compound & space group & case & theory & remark & result & experiment \\
\hline
orthorhombic YAgSi (001) & Pnma, no. 62 & thickness t = 11.9 Å & HSE06 & - & calculated band-gap energy 0.0 eV & - \\
orthorhombic CoSe₂ (010) & Pnnm, no. 58 & thickness t = 17.2 Å & LDA & doubtful: it includes the strain energy of another functional's geometry & γ_surf 0.7 J m⁻² & - \\
PbO2 & I4/m & - & r2SCAN & - & unit-cell edge length a 11.22 angstrom; lattice constant c 3.388 angstrom; D_calc 7.454 g/cm^3; mean nearest-neighbor separation 2.170 angstrom; separation of the closest pair of atoms 2.157 angstrom & PbO2 (P42/mnm): density 9640 kg/m³ (298 K) \\
cubic NbMo₃ & Fm3̄m, no. 225 & - & r2SCAN+rVV10 & - & electronic DOS in a window of about ±0.4 eV centered on the Fermi energy 0.498 states/eV per atom & - \\
tetragonal MnNi₄Ge₆ & I4̄2m, no. 121 & - & r2SCAN & - & electronic DOS in a window of about ±0.4 eV centered on the Fermi energy 0.438 states/eV per atom; spin polarization P close to the Fermi level -11.50 %; largest atomic spin magnetic moment 4.246 μ_B & - \\
Rb3Na2AuSb2 & R-3m & (10-10) surface, 8.3 Å film & HISS & - & calculated band-gap energy 0.0 eV & - \\
tetragonal HfNb₂CN₂ (110) & I4mm, no. 107 & thickness t = 4.4 Å & PBEsol & - & electronic DOS in a window of about ±0.2 eV centered on the Fermi energy 0.473 states/eV per atom & - \\
In5Sn2 & C2/m & (001) surface, 7.4 Å film & HSE06 & - & work function φ 4.1 eV & - \\
orthorhombic Ba₅In₂Sn & Fmmm, no. 69 & - & HISS & - & electronic DOS in a window of about ±0.4 eV centered on the Fermi energy 0.816 states/eV per atom & - \\
monoclinic AgCuS₆ & C2/m, no. 12 & free-standing 2D crystal, 2L & LDA & - & electronic DOS in a window of about ±0.2 eV centered on the Fermi energy 0.338 states/eV per atom & - \\
hexagonal CaNi₄B & P6/mmm, no. 191 & Ga dopant on a B site (Ga_{B}), substituted fraction x = 1/6 & PBEsol & - & energy of substitution 1.3 eV & - \\
Rh3Ga4 & R-3m & - & mBEEF & - & electronic DOS in a window of about ±0.4 eV centered on the Fermi energy 0.423 states/eV per atom & - \\